DFT results

When alpha-VIr (ε_[100] = -0.5%, uniaxial) is calculated with SG4, the lowest optical phonon at the zone centre (negative if imaginary) is 123.9 cm⁻¹. When BaMgAl3 (space group #119) is calculated with r2SCAN meta-GGA, the lowest optical phonon at the zone centre (negative if imaginary) is 110.5 cm⁻¹.